{"compound": "Ta3Mo2Rh", "system": "film, in (010) orientation,, ~13 Å thick ({110} of the parent cubic lattice)", "method": "r²SCAN", "E_vac − E_F [eV]": 4.81}
{"compound": "CaHgSn", "system": "film, in (10-10) orientation,, roughly 8 Å in thickness, outermost Hg sites occupied by Au", "method": "GGA-PBEsol", "E_vac − E_F [eV]": 4.44}
{"compound": "LaRu2NiGa4", "space_group": "R-3m", "system": "(10-10) surface, 4.8 Å film", "method": "r²SCAN+rVV10", "E_vac − E_F [eV]": 4.29}
{"compound": "CoAg", "space_group": "P3m1", "system": "(11-20) surface, 6.7 Å film", "method": "HSE", "remark": "doubtful: the cells may be in different spin or electronic states, so their differences needn't come from the stated change", "E_vac − E_F [eV]": 3.98}
{"compound": "VSe5", "system": "atomically thin sheet", "method": "HISS", "remark": "doubtful: this k-mesh is coarse for a metal", "E_vac − E_F [eV]": 4.52}
{"compound": "tetragonal Y3Rh2In(110) surface", "space_group": "#123", "system": "7.2 Å thick film", "method": "GGA-PBEsol", "E_vac − E_F [eV]": 3.54}
{"compound": "tetragonal TiW2(001) surface", "space_group": "#139", "system": "9.5 Å thick film", "method": "HSE", "E_vac − E_F [eV]": 3.97}
{"compound": "ZrV4Ru5", "space_group": "P4/mmm", "system": "(110) surface, 8.4 Å film", "method": "GAM", "E_vac − E_F [eV]": 4.32}